DFT results

r2SCAN on HSE06 geometries predicts that C on Al's site next to a vacancy of Al in alpha-Al2O3 (R-3c) (charge +3, spin 5/2, about C1 symmetry, nucleus: Al with 6 O at 1.91 to 1.93 Å, part of the defect, 3.69 Å from the atom with the most spin) has a quadrupole coupling eQVzz/h of ²⁷Al of 2.98 MHz and a net spin on the atom (in its Voronoi cell) of -0.001 electrons.